Computed values

r2SCAN meta-GGA gives HgZnS2 in Pna21 a heat of formation of -0.61 eV/atom. Experiment gives unstrained Si2N2O (sinoite, Cmc21) a refractive index of 1.85 (at 589 nm, greatest principal value). G0W0+BSE gives sinoite (Si2N2O) (under biaxial strain of +1.6% in the (100) plane, other dimensions fixed) a BSE refractive index at 589 nm of 1.851.